transition-state theory on HSE06-D3(BJ)//r2SCAN+rVV10 gives the reaction (O)2Al(OiPr)* + H2O → (O)2Al(OH)* + iPrOH (co-reactant's ligand exchange; following O-H* + AlMe2(OiPr) → O-AlMe(OiPr)* + CH4 and then O-H* + O-AlMe(OiPr)* → (O)2Al(OiPr)* + CH4; the grafted Al is bonded to one Al, two O and one OH of the surface) on hydroxylated α-Al2O3(0001), with 15.3 bridging OH per nm² (1.37 nm² cell) (remark: r2SCAN+rVV10 missed its lab check on barriers; the products lie above the transition state) a log10 r (r in s⁻¹ per free site), from the gas phase at 1 Torr and 100 °C of 3.5, a log10 r (r in s⁻¹ per free site), from the gas phase at 1 Torr and 200 °C of 3.2, a log10 r (r in s⁻¹ per free site), from the gas phase at 1 Torr and 300 °C of 3.0, a log10 r (r in s⁻¹ per free site), from the gas phase at 1 Torr and 400 °C of 2.9, a log10(k/s⁻¹) from the adsorbed state at 100 °C of 6.0 and a log10(k/s⁻¹) from the adsorbed state at 200 °C of 7.6.

transition-state theory on HSE06-D3(BJ)//r2SCAN+rVV10 with a ωB97M-V cluster correction gives the etch step (*O)3Si(OH) + HCl(g) → (*O)2SiCl(OH) + *OH (HCl breaking the Si-O back bond) on amorphous SiO₂ surface with 1.4 free OH/nm² (at the Si that starts bonded to O at 1.62, O at 1.64, O at 1.64 and O at 1.66 Å, whose 1.66 Å bond breaks, 1.45 nm² cell) (remark: r2SCAN+rVV10 missed its lab check on barriers; one patch of a glass that a learned potential made; one site of one small amorphous model; other bonds change too; the surface is metastable, as it has a lower form) a log₁₀ of the barrier-crossing rate (s⁻¹ per free site) from the gas phase at 25 °C and 1 Torr of -13.2, a log₁₀ of the barrier-crossing rate (s⁻¹ per free site) from the gas phase at 250 °C and 1 Torr of -6.7, a log₁₀ of the barrier-crossing rate (s⁻¹ per free site) from the gas phase at 600 °C and 1 Torr of -3.2, a log10(k/s⁻¹) for barrier crossing from the adsorbed state at 25 °C of -9.5, a log10(k/s⁻¹) for barrier crossing from the adsorbed state at 250 °C of -0.3 and a log10(k/s⁻¹) for barrier crossing from the adsorbed state at 600 °C of 4.6.

transition-state theory on rev-vdW-DF2//r2SCAN+rVV10 predicts that the etch step Cl2(g) → Cl (held as an anion, near the surface but with no covalent bond to it) + Cl (on its neighbour Si and a further Si), with the surface's Si-Si parted (the first reaction of Cl2 near the Si-Si back bond of (*Si)3SiCl) on Si(111) whose top-layer Si atoms each carry one Cl (1.15 nm² cell) (remark: r2SCAN+rVV10 missed its lab check on barriers; another bond may react more easily) has a log10 r (r in s⁻¹ per free site) from the gas phase at 1 Torr, 25 °C of -21.6, a log10 r (r in s⁻¹ per free site) from the gas phase at 1 Torr, 250 °C of -11.3, a log10 r (r in s⁻¹ per free site) from the gas phase at 1 Torr, 600 °C of -5.6 and a log10(k/s⁻¹) from the adsorbed state at 25 °C of -14.1.

transition-state theory on rev-vdW-DF2//r2SCAN+rVV10 predicts that the reaction Si3H8(g) + H* → Si2H5* + SiH4(g) (exchange with a surface group; the molecule's Si atom gives one of its own H atoms to the leaving group, and takes the surface's) at a surface Ge atom next to Si on hydrogen-terminated Si(001)-2×1 surface (2.36 nm² cell) (remark: not checked against measurements) has a log10 r (r in s⁻¹ per free site), from the gas phase at 1 Torr and 400 °C of -8.5, a log10 r (r in s⁻¹ per free site), from the gas phase at 1 Torr and 600 °C of -6.2, a log10 r (r in s⁻¹ per free site), from the gas phase at 1 Torr and 800 °C of -4.7, a log10 r (r in s⁻¹ per free site), from the gas phase at 1 Torr and 1000 °C of -3.6, a log10(k/s⁻¹) from the adsorbed state at 400 °C of 0.5 and a log10(k/s⁻¹) from the adsorbed state at 600 °C of 3.4.

transition-state theory on RPBE//r2SCAN+rVV10 predicts that the reaction SiHCl3(g) → SiHCl2* + Cl* (dissociative adsorption) at two bonded surface atoms (bare Ge and bare Ge) on otherwise H-covered Ge(110) (1.36 nm² cell) (remark: r2SCAN+rVV10 missed its lab check on barriers) has a log10 r (r in s⁻¹ per free site), from the gas phase at 1 Torr and 300 °C of -8.1, a log10 r (r in s⁻¹ per free site), from the gas phase at 1 Torr and 400 °C of -6.8 and a log10 r (r in s⁻¹ per free site), from the gas phase at 1 Torr and 500 °C of -5.7.

transition-state theory on r2SCAN+rVV10 gives the ligand transfer F* + SiCl2(CH3)2 → Cl* + SiFCl(CH3)2, which hands Cl to the added Al atom (originally bonded to 5 F) on α-AlF3(01-12) with one added AlF3 unit (1.92 nm² cell) (remark: this method missed its lab check on barriers; the barrier may be largely the molecule's release from another site) a log10 r (r in s⁻¹ per free site) from the gas phase at 1 Torr, 150 °C of -8.7, a log10 r (r in s⁻¹ per free site) from the gas phase at 1 Torr, 250 °C of -7.0, a log10 r (r in s⁻¹ per free site) from the gas phase at 1 Torr, 350 °C of -5.7, a log10(k/s⁻¹) from the adsorbed state at 150 °C of -6.9, a log10(k/s⁻¹) from the adsorbed state at 250 °C of -3.2 and a log10(k/s⁻¹) from the adsorbed state at 350 °C of -0.6.

transition-state theory on HSE06-D3(BJ)//r2SCAN+rVV10 predicts that the reaction SiH3(g) + H* → SiH4(g) (abstraction by a radical) at a surface C atom on hydrogen-terminated 4H-SiC(0001̄) surface (0.98 nm² cell) (remark: r2SCAN+rVV10 missed its lab check on barriers) has a log10 of the barrier-crossing rate in s⁻¹ per vacant site from the gas phase at 1100 °C and 1 Torr of 3.6, a log10 of the barrier-crossing rate in s⁻¹ per vacant site from the gas phase at 1350 °C and 1 Torr of 3.9 and a log10 of the barrier-crossing rate in s⁻¹ per vacant site from the gas phase at 1600 °C and 1 Torr of 4.1.

transition-state theory on HSE06-D3(BJ)//r2SCAN+rVV10 predicts that the reaction Si2H6(g) → SiH3* + SiH3* (dissociative adsorption) at the two atoms of one dimer (bare Si and bare Si) on Si(001)-(2×1) with spectator H adatoms and a single Ga atom buried directly below the reaction site (2.36 nm² cell) (remark: r2SCAN+rVV10 missed its lab check on barriers) has a log10 r (r in s⁻¹ per free site), from the gas phase at 1 Torr and 400 °C of 2.4, a log10 r (r in s⁻¹ per free site), from the gas phase at 1 Torr and 600 °C of 2.4, a log10 r (r in s⁻¹ per free site), from the gas phase at 1 Torr and 800 °C of 2.4, a log10 r (r in s⁻¹ per free site), from the gas phase at 1 Torr and 1000 °C of 2.5, a log10(k/s⁻¹) from the adsorbed state at 400 °C of 8.7 and a log10(k/s⁻¹) from the adsorbed state at 600 °C of 9.6.